formula; symmetry; system; experiment; functional; remark; result
CHf3N2Zr; I4mm, #107; on the lattice of Hf3NbCN2; -; r²SCAN; -; density of states within about 0.2 eV of the Fermi level 0.462 states/eV per atom
Si5C; P3m1; -; -; PET-OMAD-S (machine-learned potential); -; volume 16.5 Å³ per atom
NbO4Y; F-43m, #216; -; -; r²SCAN; doubtful; hole mass (harmonic mean over directions) 2.352 m_e
Ca2LaAl9; R-3m; -; -; PET-OMat-S (machine-learned potential); -; volume 20.7 Å³ per atom
Ni2Te; P63/mmc; -; -; SOGGA; -; density of states within about 0.2 eV of the Fermi level 0.822 states/eV per atom
LuInGa2N4; I-4; -; -; optB88-vdW; -; energy of formation -0.72 eV per atom
KLuO2; P63/mmc, #194; on the lattice of KYO2; -; HSE; -; calculated smallest direct gap 5.035 eV
C4CdHgN4S4; I-4, #82; +3% uniaxial strain along [100]; unstrained C4CdHgN4S4 (I-4): refractive index = 2.003 (at 530 nm, in the basal plane, 300 K); GGA-PBEsol; -; "lowest optical phonon at the zone centre (negative if imaginary) 30.73 cm⁻¹; mean electronic relative permittivity 3.425; long-wavelength refractive index (mean over directions) 1.851"